Computed values

Formula; Space group; Functional; Remark; E_mix (ref. Ba2InTe4 and Ba2InSe4, both P21/m) [meV/atom]
Ba4In2Te3Se5; #1; r2SCAN meta-GGA; doubtful: the cell and its end members may not have kept one structure; 12.70